the gas-phase dissociative ionization e⁻ + RuBr(CO)2 → RuBr(CO) + CO⁺ + 2 e⁻ was studied in B2GP-PLYP-D3(BJ)//ωB97X-D3(BJ) (remark: not checked against measurements; a ground state's spin is unsure), where its thermodynamic energy threshold E_thr at 0 K equals 16.39 eV.

Within HSE06 on r²SCAN geometries, a Ga atom (bonded to 4 O at 1.82 to 1.89 Å) in underdense amorphous InGaZnO4 of density 5.24 g/cm³ (defect-free, melt-quenched sample 5) (remark: such values missed their lab check; a learned potential made the glass) is found to have a ⁷¹Ga C_Q of 11.2 MHz.

gaseous CH3CHCHN(CH3)CH3 (10 Pa diluted in 100 Pa N2) was studied in unimolecular rate theory on r²SCAN-D4//PBE0-D3(BJ) (remark: the same calculation in ωB97M-V missed its lab check on main-group rates; faster routes may be missing), where its log10(k_max / s⁻¹) for total one-step unimolecular decomposition at 100 °C, with k_max an upper bound equals -14.2, its log10(k_max / s⁻¹) for total one-step unimolecular decomposition at 200 °C, with k_max an upper bound equals -7.2, its log10(k_max / s⁻¹) for total one-step unimolecular decomposition at 300 °C, with k_max an upper bound equals -2.7, its log10(k_max / s⁻¹) for total one-step unimolecular decomposition at 400 °C, with k_max an upper bound equals 0.5 and its temperature at which the upper bound on the total single-step unimolecular decomposition rate constant reaches 0.01 s⁻¹ equals 320 °C.

the reaction Ru(acac)2(CO)2(g) + 2 BH3(g) → Ru(s) + 2 BH2OC(CH3)(CHC(CH3)(O))(g) + 1/4 Hacac(g) + 3/4 CO2(g) (Hacac: acetylacetone (enol), acac: acetylacetonate) was studied in CCSD(T) with measured sublimation enthalpies, where its 298 K reaction enthalpy equals -4.02 eV.